First-principles data

zinc-blende ZnS (F-43m, no. 216), boron interstitial (Bᵢ), at the lowest point of the migration energy curve by HSE06 (remark: a rival form or path lies close; not checked against measurements) -> Ω_rel for q = -1 with EF at the valence-band maximum 18.8 Å³, relaxation volume in charge state -1 with the Fermi level at the conduction band minimum 8.7 Å³
silicon, copper interstitial (Cuᵢ), charge state q = 0, spin S = 1/2 by PBEsol (remark: sensitive to a small gap between the defect's levels) -> longitudinal force constant ΦL(Cu–Si) for the 4 Si atoms nearest to Cu 3.1 eV/Å², bond-stretching force constant k between Cu and its 5th through 10th closest Si atoms 0.7 eV/Å²